First-principles data

Task: estimate the rev-vdW-DF2//r2SCAN+rVV10 result for tricarbonyl(2,3-dimethylbutadiene)ruthenium adsorbed on bare (0001) face of ruthenium (surface cell area 1.01 nm²) (remark: this method missed its lab check on desorption).
Answer: adsorption energy of the intact molecule, negative when bound -3.49 eV

Q: What does optB88-vdW//r2SCAN+rVV10 give for (2,4-dimethylpentadienyl)(ethylcyclopentadienyl)ruthenium adsorbed on a full inhibitor layer of (dimethylamino)trimethylsilane (bound by SiMe3(NMe2) + H* → SiC3H9* + C2H7N; 2.8 per nm²), less one molecule per cell, on OH-terminated amorphous SiO<sub>2</sub> (4.1 OH nm⁻²) (surface cell area 1.45 nm²) (remark: not checked against measurements; one patch of a glass that a learned potential made; the slab has a lower form)?
A: The adsorption energy of the intact molecule, negative when bound is -1.05 eV.

Task: estimate the rev-vdW-DF2//r2SCAN+rVV10 result for tricarbonyl(cycloheptatriene)molybdenum adsorbed on a full inhibitor layer of butylphosphonic acid (bound by BuPO3H2 → PC4H10O3* + ½ H2; 5.9 per nm²) on bare Mo(110) (1.54 nm² cell) (remark: not checked against measurements).
Answer: adsorption energy of the intact molecule, negative when bound -0.43 eV

Task: estimate the optB88-vdW//r2SCAN+rVV10 result for MoO2Cl2 adsorbed on a full inhibitor layer of pyridine (bound by pyridine → pyridine*; 0.9 per nm²) on amorphous Al2O3 with 7.2 OH per nm² (1.11 nm² cell) (remark: not checked against measurements; one patch of a glass that a learned potential made; the slab has a lower form).
Answer: adsorption energy of the intact molecule, negative when bound -1.74 eV

Task: estimate the rev-vdW-DF2//r2SCAN+rVV10 result for HfCl4 adsorbed on a full inhibitor layer of butyl(dimethylamino)dimethylsilane (bound by SiMe2(nBu)(NMe2) → SiC8H20N* + ½ H2; 1.3 per nm²), less one molecule per cell, on bare Cu(111) (1.48 nm² cell) (remark: not checked against measurements).
Answer: adsorption energy of the intact molecule, negative when bound -1.05 eV

Task: estimate the r2SCAN+rVV10 result for tricarbonyl(trimethylenemethane)ruthenium adsorbed on a full inhibitor layer of 3-hexyne (bound by hexyne + H* → C6H11*; 2.5 per nm²) on OH-terminated amorphous HfO<sub>2</sub> (6.7 OH nm⁻²) (surface cell area 1.19 nm²) (remark: not checked against measurements; one patch of a glass that a learned potential made).
Answer: adsorption energy of the intact molecule, negative when bound -0.62 eV

Task: estimate the r2SCAN+rVV10 result for TiCl4 adsorbed on a full inhibitor layer of acetylacetone (enol) (bound by Hacac + NH2* → C5H7O2* + NH3; 3.4 per nm²) on amorphous Si3N4 with 4.3 NH2 and 4.3 NH per nm² (1.16 nm² cell) (remark: not checked against measurements; one patch of a glass that a learned potential made; the slab has a lower form).
Answer: adsorption energy of the intact molecule, negative when bound -1.08 eV

Task: estimate the rev-vdW-DF2//r2SCAN+rVV10 result for TiCl4 adsorbed on a full inhibitor layer of aniline (bound by aniline → C6H6N* + ½ H2; 4.5 per nm²) on clean TiN (100) facet (surface cell area 1.78 nm²) (remark: not checked against measurements; its electronic state is in doubt; the adsorbed precursor has a lower state, perhaps behind a barrier).
Answer: adsorption energy of the intact molecule, negative when bound -0.37 eV